Calculated properties

## GaN in P6$_{3}$mc, ordered alloy with Al substituting for 1 of 6 Ga atoms, B4 parent lattice, cell formula Ga$_{5}$AlN$_{6}$, cell symmetry P31m, total charge 0, shear plane (10$\bar{1}$0), shear direction [$\bar{1}$2$\bar{1}$0], all other stresses zero
DFT-r2SCAN results
τ$_{true}$ at shear strain γ = 1.4%: 1.64 GPa
τ$_{true}$ at shear strain γ = 3.5%: 4.08 GPa
τ$_{true}$ at shear strain γ = 7%: 8.00 GPa
τ$_{true}$ at shear strain γ = 10.5%: 11.6 GPa
τ$_{true}$ at shear strain γ = 14%: 14.8 GPa
τ$_{true}$ at shear strain γ = 17.5%: 17.4 GPa